cubic GdPt₄In [No. 216]
functional: r2SCAN
unscreened free-carrier plasma energy ħω_p: 3.57 eV
position of the lowest plasmon resonance: 13.02 eV
opaque-surface solar absorptance α_sol: 42 %
light transmittance τ_v of a 10 nm layer: 14 %
average imaginary part of the interband relative permittivity (800–2500 nm): 38

tetragonal Na₂Ca₂Ta₃O₁₀ [No. 139]
functional: r2SCAN
unscreened free-carrier plasma energy ħω_p: 2.56 eV
minimum Drude plasma frequency over polarization directions: 0.02 eV
position of the lowest plasmon resonance: 1.65 eV
width of the transparent region above the plasmon frequency: 3.38 eV
opaque-surface solar absorptance α_sol: 72 %
light transmittance τ_v of a 10 nm layer: 96 %

rhombohedral Sr₂Ag₁₇ [No. 166]
functional: r2SCAN
unscreened free-carrier plasma energy ħω_p: 5.05 eV
minimum Drude plasma frequency over polarization directions: 4.79 eV
position of the lowest plasmon resonance: 3.48 eV
width of the transparent region above the plasmon frequency: 0.00 eV
plasmonic quality factor −ε_1/ε_2 at 633 nm: 3.5
opaque-surface solar absorptance α_sol: 15 %

tetragonal La₂AgZn₃Sn₄ [No. 115]
functional: r2SCAN
unscreened free-carrier plasma energy ħω_p: 4.15 eV
minimum Drude plasma frequency over polarization directions: 1.60 eV
position of the lowest plasmon resonance: 12.52 eV
plasmonic quality factor −ε_1/ε_2 at 633 nm: 0.06
opaque-surface solar absorptance α_sol: 38 %
light transmittance τ_v of a 10 nm layer: 18 %